Relaxed structures from a DFT study of these cases:
- interstitial O in Zr3Al (Pm-3m)
- interstitial O next to a vacancy of Zr in Zr3Al (Pm-3m)
- interstitial O next to a vacancy of Al in Zr3Al (Pm-3m)

They can include metastable forms and reference structures, such as a clean host or a free molecule. Learned potentials proposed many of the starting structures, and made any amorphous part.

A periodic cell (Al54OZr162), relaxed in r2SCAN:
217
Lattice="13.1357 0 13.1357 0 13.1357 13.1357 -13.1357 0 13.1357" pbc="T T T"
Zr 2.189 2.189 4.436
Zr -6.567 0 6.568
Zr -4.381 2.189 6.57
Zr -0.006 2.189 6.579
Zr 4.385 2.189 6.579
Zr 2.189 4.385 6.579
Zr 2.189 2.189 8.748
Al -4.379 -0.001 8.757
Al 8.757 -0.001 8.757
Zr -6.566 2.189 8.755
Zr -2.192 2.189 8.759
Zr 6.57 2.189 8.759
Al -4.379 4.38 8.757
Al -0.002 4.38 8.761
Al 4.38 4.38 8.761
Zr -2.19 6.568 8.758
Zr 2.189 6.57 8.759
Al -0.001 8.757 8.757
Zr -2.19 0 10.946
Zr 2.189 0 10.945
Zr 6.568 0 10.946
Zr -4.376 2.189 10.944
Zr 0 2.189 10.945
Zr 4.378 2.189 10.945
Zr 8.755 2.189 10.944
Zr -2.19 4.378 10.946
Zr 2.189 4.378 10.945
Zr 6.568 4.378 10.946
Zr -4.377 6.568 10.946
Zr 0 6.568 10.946
Zr 4.378 6.568 10.946
Zr -2.19 8.756 10.946
Zr 2.189 8.755 10.944
Al 0 0 13.136
Al 4.379 0 13.136
Zr -6.557 2.189 13.13
Zr -2.19 2.189 13.136
Zr 2.189 2.189 13.136
Zr 6.569 2.189 13.136
Zr 10.936 2.189 13.13
Al -4.375 4.38 13.134
Al 0 4.379 13.136
Al 4.379 4.379 13.136
Al 8.754 4.38 13.134
Zr -2.19 6.568 13.136
Zr 2.189 6.569 13.136
Zr 6.568 6.568 13.136
Al -4.379 8.757 13.135
Al -0.002 8.754 13.134
Al 4.38 8.754 13.134
Zr 2.189 10.936 13.13
Zr -2.19 0 15.325
Zr 2.189 0 15.325
Zr 6.569 0 15.325
O -10.946 2.189 15.325
Zr -8.7 2.189 15.325
Zr -4.387 2.189 15.325
Zr 0 2.189 15.325
Zr 4.379 2.189 15.325
Zr 8.766 2.189 15.325
Zr 13.079 2.189 15.325
Zr -6.557 4.385 15.325
Zr -2.19 4.378 15.325
Zr 2.189 4.379 15.325
Zr 6.569 4.378 15.325
Zr 10.936 4.385 15.325
Zr -4.376 6.57 15.325
Zr 0 6.569 15.325
Zr 4.378 6.569 15.325
Zr 8.755 6.57 15.325
Zr -6.566 8.759 15.325
Zr -2.192 8.755 15.325
Zr 2.189 8.766 15.325
Zr 6.57 8.755 15.325
Zr -4.381 10.944 15.325
Zr -0.006 10.936 15.325
Zr 4.385 10.936 15.325
Zr 2.189 13.079 15.325
Al 0 0 17.514
Al 4.379 0 17.514
Zr -6.557 2.189 17.52
Zr -2.19 2.189 17.514
Zr 2.189 2.189 17.514
Zr 6.569 2.189 17.514
Zr 10.936 2.189 17.52
Al -8.754 4.382 17.518
Al -4.375 4.38 17.516
Al 0 4.379 17.514
Al 4.379 4.379 17.514
Al 8.754 4.38 17.516
Al 13.133 4.382 17.518
Zr -6.564 6.572 17.522
Zr -2.19 6.568 17.514
Zr 2.189 6.569 17.514
Zr 6.568 6.568 17.514
Zr 10.942 6.572 17.522
Al -8.755 8.761 17.516
Al -4.379 8.757 17.515
Al -0.002 8.754 17.516
Al 4.38 8.754 17.516
Al 8.757 8.757 17.515
Zr -6.567 10.946 17.514
Zr -2.194 10.942 17.522
Zr 2.189 10.936 17.52
Zr 6.572 10.942 17.522
Al -4.382 13.134 17.516
Al -0.003 13.133 17.518
Al 4.382 13.133 17.518
Zr -2.19 0 19.704
Zr 2.189 0 19.705
Zr -4.376 2.189 19.706
Zr 0 2.189 19.705
Zr 4.378 2.189 19.705
Zr -6.564 4.386 19.708
Zr -2.19 4.378 19.704
Zr 2.189 4.378 19.705
Zr 6.568 4.378 19.704
Zr 10.942 4.386 19.708
Zr -8.75 6.572 19.708
Zr -4.377 6.568 19.704
Zr 0 6.568 19.704
Zr 4.378 6.568 19.704
Zr 8.756 6.568 19.704
Zr 13.128 6.572 19.708
Zr -10.946 8.759 19.706
Zr -6.567 8.758 19.704
Zr -2.19 8.756 19.704
Zr 2.189 8.755 19.706
Zr 6.568 8.756 19.704
Zr 10.946 8.758 19.704
Zr -8.758 10.946 19.704
Zr -4.38 10.946 19.704
Zr -0.008 10.942 19.708
Zr 4.386 10.942 19.708
Zr 8.758 10.946 19.704
Zr -2.194 13.128 19.708
Zr 2.189 13.13 19.714
Zr 6.572 13.128 19.708
Zr -2.192 2.189 21.891
Zr 2.189 2.189 21.902
Al -4.379 4.38 21.893
Al -0.002 4.38 21.889
Al 4.38 4.38 21.889
Zr -6.567 6.568 21.894
Zr -2.19 6.568 21.892
Zr 2.189 6.57 21.891
Zr 6.568 6.568 21.892
Al -8.756 8.757 21.893
Al -4.379 8.757 21.893
Al -0.001 8.757 21.893
Al 4.38 8.757 21.893
Al 8.757 8.757 21.893
Zr -10.946 10.944 21.891
Zr -6.567 10.946 21.892
Zr -2.19 10.946 21.894
Zr 2.189 10.944 21.895
Zr 6.568 10.946 21.894
Zr 10.946 10.946 21.892
Al -8.755 13.134 21.889
Al -0.002 13.134 21.896
Al 4.38 13.134 21.896
Zr -0.006 2.189 24.072
Zr 4.385 2.189 24.072
Zr -2.194 4.386 24.078
Zr 2.189 4.385 24.072
Zr 6.572 4.386 24.078
Zr -4.38 6.568 24.082
Zr -0.008 6.572 24.078
Zr 4.386 6.572 24.078
Zr -6.567 8.756 24.082
Zr -2.19 8.758 24.082
Zr 2.189 8.759 24.08
Zr 6.568 8.758 24.082
Zr -8.75 10.942 24.078
Zr -4.377 10.946 24.082
Zr 0 10.946 24.082
Zr 4.378 10.946 24.082
Zr 8.756 10.946 24.082
Zr 13.128 10.942 24.078
Zr -6.564 13.128 24.078
Zr 10.942 13.128 24.078
Zr 2.189 2.189 26.214
Al -0.003 4.382 26.268
Al 4.382 4.382 26.268
Zr -2.194 6.572 26.264
Zr 2.189 6.579 26.265
Zr 6.572 6.572 26.264
Al -4.379 8.757 26.27
Al -0.002 8.761 26.27
Al 4.38 8.761 26.27
Zr -6.564 10.942 26.264
Zr -2.19 10.946 26.272
Zr 2.189 10.945 26.272
Zr 6.568 10.946 26.272
Zr 10.942 10.942 26.264
Al -8.754 13.133 26.268
Al -4.375 13.134 26.27
Al 8.754 13.134 26.27
Al 13.133 13.133 26.268
Zr 2.189 4.436 28.461
Zr -0.006 6.579 28.461
Zr 4.385 6.579 28.461
Zr 2.189 8.748 28.461
Zr -2.192 8.759 28.461
Zr -4.376 10.944 28.461
Zr 0 10.945 28.461
Zr 4.378 10.945 28.461
Zr -6.557 13.13 28.461
Zr 10.936 13.13 28.461
Zr -2.19 10.946 30.65
Zr 2.189 10.945 30.65
Zr 2.189 6.579 30.656
Al -0.002 8.761 30.652
Al -4.375 13.134 30.652
Zr 0 10.946 32.84
Al -0.002 13.134 35.025
Zr 2.189 13.13 37.207

A periodic cell (Al54OZr161), relaxed in r2SCAN:
216
Lattice="13.1357 0 13.1357 0 13.1357 13.1357 -13.1357 0 13.1357" pbc="T T T"
Zr -2.127 0.035 2.189
Zr 2.1 0 2.189
Zr -2.127 2.189 4.344
Al -4.335 0.011 4.368
Al 4.336 0.013 4.366
Zr 2.1 2.189 4.379
Al 0.002 4.42 4.42
Zr 2.174 0 6.584
Zr 6.558 -0.001 6.568
Zr -4.338 2.189 6.556
Zr -0.018 2.189 6.622
Zr 4.361 2.189 6.569
Zr -2.182 4.384 6.567
Zr 2.174 4.379 6.584
Al -4.378 0.002 8.755
Al 4.379 0.001 8.76
Al 8.758 0.002 8.759
Zr -2.193 2.189 8.779
Zr 2.188 2.189 8.762
Zr 6.569 2.189 8.762
Al -4.378 4.377 8.755
Al -0.003 4.386 8.769
Al 4.379 4.377 8.76
Zr 2.196 6.568 8.765
Al -0.001 8.757 8.757
Zr -6.578 -0.001 10.946
Zr -4.388 2.189 10.948
Zr -4.38 6.566 10.948
Zr -0.005 6.57 10.945
Zr 2.196 8.749 10.946
Zr -2.193 0.001 10.952
Zr 6.577 0.008 10.951
Zr 0.005 2.189 10.955
Zr 4.379 2.189 10.95
Zr -2.193 4.377 10.952
Zr 2.192 4.381 10.952
Zr 6.577 4.371 10.951
Zr 4.392 6.562 10.952
Al -8.8 0.013 13.148
Al -4.386 0 13.136
Al 0 0.002 13.137
Al 4.389 0.003 13.139
Al 8.801 0.011 13.147
Zr -6.571 2.189 13.137
Zr -2.194 2.189 13.136
Zr 2.194 2.189 13.141
Zr 6.588 2.189 13.133
Al -4.386 4.378 13.136
Al 0 4.377 13.137
Al 4.389 4.376 13.139
Zr -2.193 6.562 13.137
Zr 2.192 6.562 13.133
Zr 6.577 6.563 13.144
Al -0.003 8.745 13.128
Al -4.378 8.759 13.137
Al 4.379 8.754 13.137
Zr -2.182 10.948 13.13
Zr 2.174 10.931 13.136
Al 0.002 13.094 13.094
Zr -6.571 0.002 15.325
Zr -2.194 0 15.325
Zr 2.194 0.006 15.325
O -11.047 2.189 15.325
Zr -8.737 2.189 15.325
Zr -4.39 2.189 15.325
Zr -0.005 2.189 15.325
Zr 4.398 2.189 15.325
Zr 8.781 2.189 15.325
Zr -6.571 4.377 15.325
Zr -2.194 4.379 15.325
Zr 2.194 4.373 15.325
Zr 6.588 4.381 15.325
Zr -4.388 6.566 15.325
Zr 0.005 6.559 15.325
Zr 4.379 6.564 15.325
Zr -2.193 8.736 15.325
Zr 2.188 8.752 15.325
Zr 6.569 8.753 15.325
Zr -0.018 10.892 15.325
Zr 4.361 10.946 15.325
Zr -4.338 10.959 15.325
Al -4.386 0 17.514
Al 0 0.002 17.513
Al 4.389 0.003 17.511
Zr -6.571 2.189 17.513
Zr -2.194 2.189 17.514
Zr 2.194 2.189 17.509
Zr 6.588 2.189 17.517
Al -8.8 4.366 17.502
Al -4.386 4.378 17.514
Al 0 4.377 17.513
Al 4.389 4.376 17.511
Al 8.801 4.368 17.503
Zr -6.578 6.568 17.516
Zr -2.193 6.562 17.513
Zr 2.192 6.562 17.517
Zr 6.577 6.563 17.506
Zr 10.954 6.567 17.52
Al -0.003 8.745 17.522
Al -4.378 8.759 17.513
Al 4.379 8.754 17.513
Al 8.758 8.755 17.513
Zr -2.182 10.948 17.52
Zr 2.174 10.931 17.514
Zr 6.558 10.946 17.516
Al 0.002 13.094 17.556
Zr -2.193 0.001 19.698
Zr 6.577 0.008 19.699
Zr -4.388 2.189 19.702
Zr 0.005 2.189 19.695
Zr 4.379 2.189 19.7
Zr -6.578 4.38 19.704
Zr -2.193 4.377 19.698
Zr 2.192 4.381 19.698
Zr 6.577 4.371 19.699
Zr -13.131 6.595 19.731
Zr -8.761 6.565 19.701
Zr -4.38 6.566 19.702
Zr -0.005 6.57 19.705
Zr 4.392 6.562 19.698
Zr 8.754 6.563 19.699
Zr 2.196 8.749 19.704
Zr -10.94 8.765 19.704
Zr -6.569 8.755 19.699
Zr -2.197 8.756 19.704
Zr 6.566 8.759 19.699
Zr 10.938 8.758 19.704
Zr 0.005 10.919 19.731
Zr 4.375 10.949 19.701
Zr 8.755 10.948 19.702
Zr -8.744 10.952 19.698
Zr -4.382 10.951 19.699
Zr -2.182 13.13 19.702
Al 4.379 0.001 21.89
Zr -2.193 2.189 21.871
Zr 2.188 2.189 21.888
Zr 6.569 2.189 21.888
Al -4.378 4.377 21.895
Al -0.003 4.386 21.881
Al 4.379 4.377 21.89
Zr -6.569 6.563 21.891
Zr -2.197 6.569 21.892
Zr 2.196 6.568 21.885
Zr 6.566 6.563 21.895
Zr 10.938 6.569 21.894
Al -8.752 8.757 21.893
Al -4.385 8.757 21.893
Al -0.001 8.757 21.893
Al 4.383 8.757 21.893
Al 8.751 8.757 21.893
Zr -10.94 10.946 21.885
Zr -2.197 10.946 21.894
Zr 2.196 10.946 21.901
Zr 10.938 10.946 21.892
Zr -6.569 10.951 21.895
Zr 6.566 10.951 21.891
Al -0.003 13.128 21.905
Zr -0.018 2.189 24.028
Zr 2.174 0 24.066
Zr -4.338 2.189 24.094
Zr 4.361 2.189 24.082
Zr -2.182 4.384 24.083
Zr 2.174 4.379 24.066
Zr 6.558 4.38 24.082
Zr -4.382 6.563 24.087
Zr 0.005 6.595 24.055
Zr 4.375 6.565 24.085
Zr -6.569 8.759 24.087
Zr -2.197 8.758 24.082
Zr 2.196 8.765 24.082
Zr 6.566 8.755 24.087
Zr 10.938 8.756 24.082
Zr -13.131 10.919 24.055
Zr -8.761 10.949 24.085
Zr -4.38 10.948 24.084
Zr -0.005 10.945 24.081
Zr 4.392 10.952 24.088
Zr 8.754 10.951 24.087
Zr 2.192 13.133 24.088
Zr 10.954 13.13 24.083
Al 0.002 4.42 26.23
Zr -2.127 2.189 26.307
Zr 2.1 2.189 26.272
Al -4.335 4.368 26.282
Al 4.336 4.366 26.284
Zr -2.182 6.567 26.266
Zr 2.174 6.584 26.271
Zr 6.558 6.568 26.27
Al -4.378 8.755 26.273
Al -0.003 8.769 26.264
Al 4.379 8.76 26.273
Zr -6.578 10.946 26.27
Zr -2.193 10.952 26.273
Zr 2.192 10.952 26.269
Zr 6.577 10.951 26.279
Zr -2.127 4.344 28.461
Zr 2.1 4.379 28.461
Zr -4.338 6.556 28.461
Zr -0.018 6.622 28.461
Zr 4.361 6.569 28.461
Zr -2.193 8.779 28.461
Zr 2.188 8.762 28.461
Zr 6.569 8.762 28.461
Zr -4.388 10.948 28.461
Zr 0.005 10.955 28.461
Zr 4.379 10.95 28.461
Zr 6.588 13.133 28.461
Al 4.379 8.76 30.649
Zr -2.193 10.952 30.649
Zr 6.577 10.951 30.642
Zr 2.174 6.584 30.65
Al -0.003 8.769 30.657
Zr 2.192 10.952 30.653
Zr -0.005 10.945 32.841
Zr 2.192 13.133 32.834
Al -0.003 13.128 35.016

A periodic cell (Al53OZr162), relaxed in r2SCAN:
216
Lattice="13.1357 0 13.1357 0 13.1357 13.1357 -13.1357 0 13.1357" pbc="T T T"
Zr 0 2.188 2.208
Al 0 0.005 4.343
Al 0 4.369 4.376
Zr -2.186 0.001 6.573
Zr 2.186 0.001 6.573
Zr -4.383 2.19 6.574
Zr 0 2.185 6.571
Zr 4.383 2.19 6.574
Zr -2.189 4.379 6.571
Zr 2.189 4.379 6.571
Zr 0 6.566 6.574
Al -4.378 -0.001 8.758
Al 0 -0.001 8.757
Al 4.378 -0.001 8.758
Zr -6.562 2.19 8.753
Zr -2.189 2.189 8.757
Zr 2.189 2.189 8.757
Zr 6.562 2.19 8.753
Al -4.377 4.38 8.759
Al 0 4.379 8.758
Al 4.377 4.38 8.759
Zr -2.19 6.568 8.759
Zr 2.19 6.568 8.759
Al 0 8.764 8.764
Zr -6.563 0.001 10.95
Zr -2.188 0 10.948
Zr 2.188 0 10.948
Zr 6.563 0.001 10.95
Zr -4.379 2.189 10.947
Zr 0 2.189 10.947
Zr 4.379 2.189 10.947
Zr -6.565 4.379 10.946
Zr -2.188 4.379 10.948
Zr 2.188 4.379 10.948
Zr 6.565 4.379 10.946
Zr -4.377 6.568 10.946
Zr 4.377 6.568 10.946
Zr -2.186 8.76 10.95
Zr 2.186 8.76 10.95
Zr 0 6.566 10.953
Al -8.793 0.005 13.136
Al -4.379 -0.001 13.136
Al 4.379 -0.001 13.136
Al 8.793 0.005 13.136
Zr -10.927 2.188 13.136
Zr -6.565 2.185 13.136
Zr -2.188 2.189 13.136
Zr 2.188 2.189 13.136
Zr 6.565 2.185 13.136
Zr 10.927 2.188 13.136
Al -8.76 4.369 13.136
Al -4.378 4.379 13.136
Al 0 4.38 13.136
Al 4.378 4.379 13.136
Al 8.76 4.369 13.136
Zr -6.562 6.566 13.136
Zr -2.183 6.566 13.136
Zr 2.183 6.566 13.136
Zr 6.562 6.566 13.136
Al -4.372 8.764 13.136
Al 0 8.8 13.136
Al 4.372 8.764 13.136
Zr -6.563 0.001 15.322
Zr -2.188 0 15.324
Zr 2.188 0 15.324
Zr 6.563 0.001 15.322
Zr -8.748 2.19 15.337
Zr -4.379 2.189 15.325
Zr 0 2.189 15.324
Zr 4.379 2.189 15.325
Zr 8.748 2.19 15.337
Zr -6.565 4.379 15.325
Zr -2.188 4.379 15.323
Zr 2.188 4.379 15.323
Zr 6.565 4.379 15.325
Zr -4.377 6.568 15.326
Zr 0 6.566 15.319
Zr 4.377 6.568 15.326
Zr -2.186 8.76 15.322
Zr 2.186 8.76 15.322
Zr -10.911 4.393 15.36
Zr 10.911 4.393 15.36
Zr 0 10.923 15.353
Zr -2.246 13.132 15.382
Zr 2.246 13.132 15.382
Al -4.378 -0.001 17.514
Al 0 -0.001 17.515
Al 4.378 -0.001 17.514
Zr -10.935 2.19 17.524
Zr -6.562 2.19 17.519
Zr -2.189 2.189 17.514
Zr 2.189 2.189 17.514
Zr 6.562 2.19 17.519
Zr 10.935 2.19 17.524
Al -8.751 4.38 17.521
Al -4.377 4.38 17.513
Al 0 4.379 17.514
Al 4.377 4.38 17.513
Al 8.751 4.38 17.521
Zr -6.562 6.571 17.513
Zr -2.19 6.568 17.513
Zr 2.19 6.568 17.513
Zr 6.562 6.571 17.513
Al -8.758 8.756 17.513
Al -4.375 8.762 17.511
Al 0 8.764 17.508
Al 4.375 8.762 17.511
Al 8.758 8.756 17.513
Zr -2.186 10.946 17.517
Zr 2.186 10.946 17.517
Al -4.383 13.134 17.519
Al 4.383 13.134 17.519
Zr -2.186 0.001 19.698
Zr 2.186 0.001 19.698
Zr -4.383 2.19 19.697
Zr 0 2.185 19.701
Zr 4.383 2.19 19.697
Zr -6.568 4.385 19.704
Zr -2.189 4.379 19.701
Zr 2.189 4.379 19.701
Zr 6.568 4.385 19.704
Zr -8.758 6.571 19.709
Zr -4.377 6.571 19.698
Zr 0 6.566 19.698
Zr 4.377 6.571 19.698
Zr 8.758 6.571 19.709
Zr -6.568 8.757 19.704
Zr -2.187 8.76 19.705
Zr 2.187 8.76 19.705
Zr 6.568 8.757 19.704
Zr -4.378 10.944 19.709
Zr 4.378 10.944 19.709
Zr 0 10.953 19.709
Zr -6.568 13.133 19.704
Zr 6.568 13.133 19.704
Al 0 0.005 21.929
Zr -2.201 2.19 21.883
Zr 2.201 2.19 21.883
Al -4.385 4.38 21.886
Al 0 4.369 21.895
Al 4.385 4.38 21.886
Zr -6.573 6.571 21.894
Zr -2.185 6.571 21.89
Zr 2.185 6.571 21.89
Zr 6.573 6.571 21.894
Al -8.761 8.762 21.896
Al -4.378 8.756 21.894
Al 0 8.756 21.893
Al 4.378 8.756 21.894
Al 8.76 8.762 21.896
Zr -6.562 10.944 21.893
Zr -2.189 10.946 21.896
Zr 2.189 10.946 21.896
Zr 6.562 10.944 21.893
Al -8.753 13.134 21.889
Al 8.753 13.134 21.889
Zr -2.225 4.393 24.047
Zr 2.225 4.393 24.047
Zr -10.889 13.132 24.025
Zr 10.889 13.132 24.025
Zr -4.388 2.19 24.07
Zr 0 2.188 24.063
Zr 4.388 2.19 24.07
Zr -4.382 6.571 24.086
Zr 0 6.558 24.083
Zr 4.382 6.571 24.086
Zr -6.566 8.76 24.084
Zr -2.186 8.752 24.086
Zr 2.186 8.752 24.086
Zr 6.566 8.76 24.084
Zr -8.755 10.946 24.085
Zr -4.376 10.946 24.083
Zr 0 10.943 24.085
Zr 4.376 10.946 24.083
Zr 8.755 10.946 24.085
O 0 2.377 26.271
Al 0 4.39 26.271
Zr -2.188 6.558 26.271
Zr 2.188 6.558 26.271
Al 0 8.744 26.271
Al -4.379 8.756 26.271
Al 4.379 8.756 26.271
Zr -10.919 10.923 26.271
Zr -2.187 10.943 26.271
Zr 2.187 10.943 26.271
Zr 10.919 10.923 26.271
Zr -6.562 10.953 26.271
Zr 6.562 10.953 26.271
Al 0 13.134 26.271
Zr -4.382 6.571 28.457
Zr 0 6.558 28.459
Zr 4.382 6.571 28.457
Zr -6.566 8.76 28.459
Zr -2.186 8.752 28.457
Zr 2.186 8.752 28.457
Zr 6.566 8.76 28.459
Zr -8.755 10.946 28.458
Zr -4.376 10.946 28.46
Zr 0 10.943 28.458
Zr 4.376 10.946 28.46
Zr 8.755 10.946 28.458
Zr -6.562 10.944 30.65
Zr -2.189 10.946 30.647
Zr 2.189 10.946 30.647
Zr 6.562 10.944 30.65
Zr -2.185 6.571 30.653
Zr 2.185 6.571 30.653
Al 0 8.756 30.65
Zr -2.187 8.76 32.838
Zr 2.187 8.76 32.838
Zr -4.378 10.944 32.834
Zr 4.378 10.944 32.834
Zr 0 10.953 32.834
Zr -2.186 10.946 35.026
Zr 2.186 10.946 35.026
Zr 0 10.923 37.19
